Crystal & Space group & Theory & Density [g/cm^3] & Energy relative to competing phases [meV atom⁻¹] & Cohesive energy [eV per atom] & Electronic density of states at the Fermi level N(E_F) [per eV per atom] \\
\hline
HgTa5 & C2/m & r2SCAN & 16.49 & 75 & 6.64 & 1.04 \\
Be4Pt2Pd3 & I4/mmm & r2SCAN & 11.80 & 36 & 4.93 & 0.25 \\